Simulation summary

Within phonons alone in PBEsol, at 300 K, Sc₃Ir₃Ge₂B [#189] is found to have an electron λ_mfp(300 K) of 5.7 nm.
LiCu₂Si [#225] was studied in phonons alone in PBEsol, at 300 K, where its electron λ_mfp(300 K) equals 18.7 nm.
Within phonons alone in PBEsol, at 300 K, Zr₄AlN₂ [#63] is found to have an electron λ_mfp(300 K) of 6.2 nm.
Within phonons alone in PBEsol, at 300 K, Y₆IrS₅ [#12] is found to have an electron λ_mfp(300 K) of 3.6 nm.
Ti₂ZnN MAX phase was studied in phonons alone in r2SCAN, at 300 K, where its electron λ_mfp(300 K) equals 5.29 nm.
Within phonons alone in PBEsol, at 300 K, Ca₂AlSi₃ [#44] is found to have an electron λ_mfp(300 K) of 5.4 nm.
La₄ThSb₅ [#87] was studied in the Boltzmann equation for a metal (on r2SCAN's electron-phonon coupling, with PBEsol's spin-orbit correction), where its electron λ_mfp(300 K) equals 13.8 nm, its phonon-limited electrical resistivity at 300 K equals 29.39 μΩ-cm, its line resistivity at 8 nm linewidth and 300 K (square cross-section, r2SCAN with any spin-orbit coupling correction) equals 57.1 μΩ-cm, its Drude momentum relaxation time of electrons at 300 K in r2SCAN, with any spin-orbit coupling correction included equals 22.8 fs, its resistivity anisotropy ρ_max/ρ_min (r2SCAN, with any spin-orbit correction) equals 1.02 and its r2SCAN electron-phonon resistivity at 300 K in the lowest-resistivity direction, including any SOC correction equals 28.93 μΩ-cm.
TiMoB₂ [#38] was studied in phonons alone in PBEsol, at 300 K, where its electron λ_mfp(300 K) equals 19.9 nm.
Ti₆C₃O₂ [#12] was studied in phonons alone in r2SCAN, at 300 K, where its electron λ_mfp(300 K) equals 8.1 nm and its phonon-limited electrical resistivity at 300 K equals 29.14 μΩ-cm.
TaW₇ [#123] was studied in the Boltzmann equation for a metal (on r2SCAN's electron-phonon coupling, with PBEsol's spin-orbit correction), where its electron λ_mfp(300 K) equals 25.6 nm, its phonon-limited electrical resistivity at 300 K (r2SCAN, including any spin-orbit correction) equals 5.98 μΩ-cm, its line resistivity at 8 nm linewidth and 300 K (square cross-section, r2SCAN with any spin-orbit coupling correction) equals 23.0 μΩ-cm, its Drude momentum relaxation time of electrons at 300 K in r2SCAN, with any spin-orbit coupling correction included equals 24.0 fs, its resistivity anisotropy ρ_max/ρ_min (r2SCAN, with any spin-orbit correction) equals 1.02 and its r2SCAN electron-phonon resistivity at 300 K in the lowest-resistivity direction, including any SOC correction equals 5.94 μΩ-cm.
Mo₃Si₄ [#139] was studied in phonons alone in PBEsol, at 300 K, where its electron λ_mfp(300 K) equals 11.1 nm.
Y₂MgAg₃ [#164] was studied in phonons alone in PBEsol, at 300 K, where its electron λ_mfp(300 K) equals 2.8 nm.
RhSn2 [I4/mcm] was studied in the Boltzmann equation for a metal (on r2SCAN's electron-phonon coupling, with PBEsol's spin-orbit correction), where its electron λ_mfp(300 K) equals 9.4 nm, its phonon-limited electrical resistivity at 300 K equals 19.18 μΩ-cm, its line resistivity at 8 nm linewidth and 300 K (square cross-section, r2SCAN with any spin-orbit coupling correction) equals 35.9 μΩ-cm, its Drude momentum relaxation time of electrons at 300 K in r2SCAN, with any spin-orbit coupling correction included equals 10.7 fs, its resistivity anisotropy ρ_max/ρ_min (r2SCAN, with any spin-orbit correction) equals 1.89 and its r2SCAN electron-phonon resistivity at 300 K in the lowest-resistivity direction, including any SOC correction equals 16.16 μΩ-cm.
Ti4NbC4 [C2/m] was studied in phonons alone in PBEsol, at 300 K, where its electron λ_mfp(300 K) equals 10.8 nm.
Within phonons alone in r2SCAN, at 300 K, Zr₄Cu₃ [#139] is found to have an electron λ_mfp(300 K) of 4.1 nm and a phonon-limited electrical resistivity at 300 K of 40.18 μΩ-cm.
Zr₃C₂N [#164] was studied in phonons alone in PBEsol, at 300 K, where its electron λ_mfp(300 K) equals 14.0 nm.